Within DFT (r2SCAN), distrontium germanide [Fm-3m, No. 225] is found to have a density of 3.68 g/cm³, an energy above competing phases of 7 meV/atom and a cohesive energy of 3.13 eV/atom.
Within DFT (r2SCAN), Ni3InGa2 [P6/mmm] is found to have a plasma energy in r2SCAN of 4.67 eV, a resistivity at 300 K of a square wire 8 nm wide in r2SCAN of 9.7 μΩ cm, a phonon-limited resistivity at 77 K by Ziman's formula in r2SCAN of 1.39 μΩ cm, a Drude lifetime of the electrons at 300 K in r2SCAN of 23.9 fs, a rise of the phonon-limited resistivity with temperature at 300 K in r2SCAN of 0.365 % per K and a ratio of the highest to the lowest resistivity by direction of 6.76.
In$_5$CuK$_4$Se$_{10}$ [I-4, No. 82] was studied in r2SCAN+rVV10, where its density equals 4.51 g/cm³, its energy above competing phases equals 62 meV/atom and its cohesive energy equals 3.34 eV/atom.
Within r2SCAN+rVV10, RuSiSe [P2$_1$/c, No. 14] is found to have a shear modulus of 109 GPa and a Young's modulus of 266 GPa.
the Ir$_2$B(110) surface [P4$_2$/mnm, No. 136] was studied in DFT (r2SCAN) (remark: perhaps lowered by a distortion), where its surface energy equals 1.44 J/m2.
Within r2SCAN with the coupling to phonons, NiCoP$_6$ [C2/m, No. 12] (spin-orbit: if heavy) is found to have a Sommerfeld coefficient γ in r2SCAN, with any correction for spin-orbit coupling of 14.47 mJ/(mol K²).
TiMnS$_2$ [P-6m2, No. 187] was studied in DFT (r2SCAN), where its formation energy equals -1.24 eV/atom.
Within DFT (r2SCAN), Hf$_7$CoAcBa$_4$Ra$_3$O$_{24}$ [P3, No. 143] is found to have a density of 8.85 g/cm³, an energy above competing phases of 36 meV/atom and a cohesive energy of 6.78 eV/atom.
Within hybrid DFT (HSE06), α-Zn3P2 [P42/nmc] (carriers: both) is found to have a complexity factor of the holes in HSE06 of 3.5, an assured complexity factor of the holes in HSE06 of 3.5, a least vertical distance from the holes' band to the next, near its edge, in HSE06 of 0.01 eV and a mean mass of the heavier carrier in HSE06 of 0.46 mₑ.
Within DFT (PBEsol), the InPd(211) surface [Pm-3m, No. 221] is found to have a work function of 4.52 eV.
Within r2SCAN with independent particles and HSE06's gap, where absorption reaches 1 per μm, WSe2 [P-6m2] (remark: by direct transitions alone, 0.53 eV above the indirect gap) is found to have a photon energy at which absorption reaches 1 per μm of 2.24 eV.
cubic Sn$_2$K$_2$O$_3$ (wavelength: 580, thickness: 600, diameter: 10, bias: 0.5, gap: G0W0, bands: semilocal) was studied in a photodiode's simulation (drift-diffusion, with G0W0's gap and AMSET on r2SCAN's bands) (remark: for evenly absorbed light, since the calculation absorbs none), where its photodiode bandwidth equals 14.15 GHz and its saturation current density equals 3214.5 A/cm².
CeHf7O16 [P1] (temperature: 300) was studied in Boltzmann equation in PET-OMat, on a structure that the potential relaxed and DFT didn't, where its mean lattice thermal conductivity at 300 K by the Boltzmann equation in a learned potential equals 4.20 W/(m K), its lattice thermal conductivity in its best direction at 300 K by the Boltzmann equation in a learned potential equals 4.90 W/(m K), its lattice thermal conductivity in its worst direction at 300 K by the Boltzmann equation in a learned potential equals 3.32 W/(m K), its ratio of the best direction's lattice thermal conductivity to the worst's at 300 K by the Boltzmann equation in a learned potential equals 1.48, its mean lattice thermal conductivity with one isotope of each element at 300 K by the Boltzmann equation in a learned potential equals 4.21 W/(m K) and its mean width of the phonons, as a share of their frequency, at 300 K by the Boltzmann equation in a learned potential equals 2.28 %.
Pt5Ge2 [C2/c] was studied in DFT (r2SCAN), where its formation energy equals -0.36 eV/atom.
Within Boltzmann equation in PET-MAD, on a structure that the potential relaxed and DFT didn't, Cs2CuCdInS4 [Cc] (temperature: 300) is found to have a mean lattice thermal conductivity at 300 K by the Boltzmann equation in a learned potential of 0.57 W/(m K), a lattice thermal conductivity in its best direction at 300 K by the Boltzmann equation in a learned potential of 0.61 W/(m K), a lattice thermal conductivity in its worst direction at 300 K by the Boltzmann equation in a learned potential of 0.49 W/(m K), a ratio of the best direction's lattice thermal conductivity to the worst's at 300 K by the Boltzmann equation in a learned potential of 1.24, a mean lattice thermal conductivity with one isotope of each element at 300 K by the Boltzmann equation in a learned potential of 0.57 W/(m K) and a mean width of the phonons, as a share of their frequency, at 300 K by the Boltzmann equation in a learned potential of 5.59 %.
Y$_3$Gd$_5$O$_{12}$ [I2$_1$2$_1$2$_1$, No. 24] was studied in DFT (r2SCAN) (remark: without scattering by spins), where its lattice thermal conductivity along a at 300 K by the Boltzmann equation in r2SCAN equals 9.87 W/(m K), its lattice thermal conductivity along b at 300 K by the Boltzmann equation in r2SCAN equals 9.88 W/(m K), its lattice thermal conductivity along c at 300 K by the Boltzmann equation in r2SCAN equals 9.54 W/(m K), its mean lattice thermal conductivity with one isotope of each element at 300 K by the Boltzmann equation in r2SCAN equals 9.82 W/(m K) and its lattice thermal conductivity in its best direction at 300 K by the Boltzmann equation in r2SCAN equals 9.88 W/(m K).
GdFeO3-type TiYO$_3$ was studied in r2SCAN+U, where its shear modulus equals 76 GPa and its Young's modulus equals 202 GPa.
the UPbRb$_2$O$_6$(100) surface [Fm-3m, No. 225] was studied in DFT (r2SCAN), where its surface energy equals 0.68 J/m2.
Within r2SCAN+U+rVV10, Mn$_2$MgPb$_2$Se$_3$Br$_4$ [C2/m, No. 12] is found to have a calculated band gap of 2.46 eV.
Within r2SCAN, for the best-conducting or the mean polarisation, Sc3S4 [Cmmm] is found to have a photon energy at which transitions between bands give an ε2 of 1 for the best-conducting or the mean polarisation of 2.65 eV and an energy of the lowest plasmon for the best-conducting or the mean polarisation of 1.40 eV.
Within DFT (PBEsol), Ti3Zn4Al5 [Pmmm] is found to have a magnetic moment of 0.00 μB/atom.
Within r2SCAN+rVV10, Hg2SbOF6 [Fd-3m] is found to have a shear modulus of 20 GPa and a Young's modulus of 54 GPa.
Zr6N5 [C2/m] (spin-orbit: if heavy) was studied in linear response in r2SCAN, where its electron-phonon coupling λ equals 0.62.
KCuSn2Te3 [P63mc] was studied in HSEsol, where its calculated band gap equals 0.98 eV.
Rh$_3$PtO$_7$ [P-1, No. 2] was studied in DFT (r2SCAN), where its bulk modulus equals 224 GPa.
Within r2SCAN+rVV10, BeMg$_3$Te$_4$ [P-43m, No. 215] is found to have a bulk modulus of 43 GPa.
Ni$_7$LuO$_{12}$ [Im-3, No. 204] was studied in DFT (r2SCAN), where its largest atomic moment equals 0.92 μB, its magnetisation equals 0.45 T, its size of the spin polarisation at Fermi level equals 53 % and its lead of parallel spins over the best other order equals 5 meV per magnetic atom.
KLuMg4S6 [R-3m] was studied in hybrid DFT (HSE06), where its formation energy equals -1.71 eV/atom.
Within hybrid DFT (HSE06), AgZnF5 [C2/c] (wavelength: 193) is found to have a birefringence at 193 nm on HSE06's bands of 0.355.
molybdenite (molybdenum disulphide) [P6$_3$/mmc, No. 194] was studied in Boltzmann equation in r2SCAN+rVV10, where its share of the lattice thermal conductivity that is tunnelling between modes at 300 K by the Boltzmann equation in r2SCAN equals 0.06 %, its ratio of the lattice thermal conductivity in r2SCAN with dispersion forces at 300 K in the best direction to that in the worst equals 23.1, its lattice thermal conductivity in its worst direction at 300 K by the Boltzmann equation in r2SCAN equals 4.34 W/(m K), its mean width of the phonons, as a share of their frequency, in r2SCAN with dispersion forces at 300 K equals 0.2 % and its mean lattice thermal conductivity at 300 K by the Boltzmann equation in r2SCAN equals 68.20 W/(m K). In the lab, it shows a thermal conductivity of 50 W/(m K) (multilayer, approximate).
BaSrF4 [P4/mmm] was studied in DFT (r2SCAN), where its shear modulus equals 30 GPa and its Young's modulus equals 78 GPa.
Cr$_2$Al$_3$Y$_3$O$_{12}$ [Ia-3d, No. 230] was studied in r2SCAN+U, where its volume equals 11.2 Å³/atom.